compound	space group	theory	remark	mixing energy relative to SbSe₂ and SbS₂ in the C2/m structure [meV per atom]
SbSeS	Cm	rVV10	doubtful: the cell and its end members may not have kept one structure	9.011